DFT results

[harmonic transition-state theory on RPBE//rev-vdW-DF2] elementary step SiI2N(C(CH3)(NCH(CH3)2))(CH(CH3)2)(ads) → SiIN(C(CH3)(NCH(CH3)2))(CH(CH3)2)(ads) + I(ads) on NiSi(010) with Ni/Si termination, indexed with axes b < a < c (remark: may include a sideways shift of the top layer, which this method favours): log10 of the forward rate constant in s⁻¹ (200 °C) = 12.8, log10 of the forward rate constant in s⁻¹ (300 °C) = 12.8, log10 of the forward rate constant in s⁻¹ (400 °C) = 12.9
[hybrid DFT (HSE06)] single Si vacancy in the near-interface region of Si2N2O on (001)-oriented Si, Si side of interface 2, depth 3.5 Å, site with 4 Si neighbors, E_F = E_VBM of Si, Si reference (remark: one site in one model; includes a wider rearrangement of the stack; its rebonding leaves an atom further out short of a bond; not checked against measurements): formation energy (charge +2) = 2.39 eV, formation energy (charge +1) = 2.07 eV